DFT results

| Crystal | System | Theory | Remark | Result |
|---|---|---|---|---|
| (101̄0) α-quartz SiO₂ bearing 7.6 vicinal OH groups per nm² | etch step (*O)3SiF + HCl(g) → (*O)2SiClF + *OH (HCl breaking the Si-O back bond), simulation cell of 1.31 nm² | rev-vdW-DF2//r2SCAN+rVV10 | not checked against measurements | E_ads of the reactant (negative if bound) -0.49 eV; E_rxn (product minus isolated reactants) 0.21 eV |
| Ge(001)-(2×1) with all other surface sites capped by Cl | reaction SnCl2(g) → SnCl2* (addition to dangling bonds; the Sn atom bridges the two sites) at the two atoms of one dimer (bare Ge and bare Ge), A = 2.56 nm² per surface cell | HSE06-D3(BJ)//r2SCAN+rVV10 with a ωB97M-V cluster correction | not checked against measurements; one of the step's bonds has already formed | reactant adsorption energy (negative if bound) -0.90 eV |
| otherwise H-covered Si(110) | reaction Si(SiH3)4(g) → Si(SiH3)3* + SiH3* (dissociative adsorption) at two bonded surface atoms (bare Si and bare Si), 1.25 nm² cell | HSE06-D3(BJ)//r2SCAN+rVV10 with a ωB97M-V cluster correction | not checked against measurements | E_ads before reaction (negative = bound) -0.83 eV; relative energy of the product (non-interacting reactants taken as zero) -2.55 eV |
| amorphous Si3N4 with 4.3 F and 4.3 NH per nm² | etch step (*N)3SiF + FNO(g) → (*N)2SiF2 + *N(NO) (FNO breaking the Si-N back bond), at the Si that starts bonded to F at 1.58, N at 1.73, N at 1.77 and N at 1.80 Å, whose 1.77 Å bond breaks, 1.16 nm² cell | HSE06-D3(BJ)//r2SCAN+rVV10 | not checked against measurements; one patch of a glass that a learned potential made; one site of one small amorphous model; the surface is metastable, as it has a lower form | E_ads of the reactant (negative if bound) -0.35 eV; ΔE_rxn (separated reactants → product, best site found) -1.50 eV |